compound, space group, case, functional, surface energy [J/m2]
WV2O8, Cmm2, (100) face, r2SCAN+rVV10, 0.34